Computed values

formula & space group & case & method & remark & result \\
\hline
hexagonal Hf5Ga3 & P6_3/mcm & lattice fixed to that of Y5Ga3 & DFT (LDA) & - & DOS near EF (about ±0.4 eV) 0.996 states/eV per atom \\
Hf2TaCo9 & R-3m & +1.5% biaxial strain in the (0001) plane & DFT (r2SCAN) & - & DOS near EF (about ±0.4 eV) 1.373 states/eV per atom; strain energy 7.586 meV atom⁻¹; ⟨σ∥⟩ (tension positive) 6.483 GPa \\
tetragonal Pd4S (tetrapalladium sulfide) & P-42_1c & - & rev-vdW-DF2 & - & DOS near EF (about ±0.4 eV) 0.609 states/eV per atom \\
Mn4Ru8SbAs3 & Pm-3m & -1.5% uniaxial strain along [001] & DFT (r2SCAN) & - & DOS near EF (about ±0.4 eV) 0.515 states/eV per atom; spin polarization around the Fermi energy 88.26 %; largest local spin magnetic moment μ_spin 3.720 Bohr magnetons; strain energy 2.553 meV atom⁻¹; σ (uniaxial, tension positive) -3.910 GPa \\
hexagonal W2Mn3Au & P6_3/mmc & - & hybrid DFT (HSE06) & - & DOS near EF (about ±0.4 eV) 0.472 states/eV per atom; spin polarization around the Fermi energy 20.95 %; largest local spin magnetic moment μ_spin 3.931 Bohr magnetons \\
trigonal ZrTiWTe6 & P312 & - & rev-vdW-DF2 & - & DOS near EF (about ±0.4 eV) 0.621 states/eV per atom \\
rhombohedral Sr3Ir7Cu2 & R-3m & at a pressure of 2.5 GPa & r2SCAN+D3(BJ) & doubtful & DOS near EF (about ±0.4 eV) 0.869 states/eV per atom \\
Hf5ZrSe8 & P1 & +1% uniaxial strain along [001], other dimensions held & MVS & - & DOS near EF (about ±0.4 eV) 0.449 states/eV per atom \\